Task: estimate the r2SCAN+rVV10 on rev-vdW-DF2 geometries result for an ordered monolayer of the amine C18H39N (R-NH2 → RNH2*, R = octadecyl) on unmodified MgO (100) surface (3.79 × 10¹⁴ molecules/cm², 1 per cell) (remark: this kind of calculation missed its lab check; such changes were mostly too negative).
Answer: ΔΦ (vacuum level shift, no band bending) -1.30 eV

Task: estimate the rev-vdW-DF2 result for an ordered monolayer of the phosphonic acid C7H9O3P (R-PO(OH)2 → RPO3H* + ½ H2, R = benzyl) on clean Ir(111) (4.49 × 10¹⁴ molecules/cm², 2 per cell) (remark: this kind of calculation missed its lab check; such changes were mostly too negative).
Answer: WF shift vs. uncoated substrate -2.19 eV

Q: What does BEEF-vdW on rev-vdW-DF2 geometries give for an ordered monolayer of the amine C6H7N (R-NH2 → RNH2*, R = phenyl) on bare tetragonal SrTiO3(001), SrO-ended (2.2 × 10¹⁴ molecules/cm², 2 per cell) (remark: this kind of calculation missed its lab check; such changes were mostly too negative; protons moved, so the layer isn't quite the equation's product)?
A: The ΔΦ (vacuum level shift, no band bending) is 0.99 eV.